{"compound": "amorphous multicomponent oxide with In, Ga and Zn cations in a mole ratio of 3:2:1", "system": "nearest metal to an H on metal at an O vacancy holding one H (charge -1; with two electrons trapped on metals)", "method": "r2SCAN ΔSCF", "remark": "not checked against measurements; a learned potential made the glass; most sites may ionize in a larger cell; some sites include a lasting rearrangement of the glass; most sites are probably less stable than at charge +1", "scatter (1σ) of the core-level Ga 2p binding-energy shift (over 15 sites where that is Ga) [eV]": 0.33, "scatter (1σ) of the core-level In 3d binding-energy shift (over 12 sites where that is In) [eV]": 0.25, "scatter (1σ) of the core-level Zn 2p binding-energy shift (over 4 sites where that is Zn) [eV]": 0.35}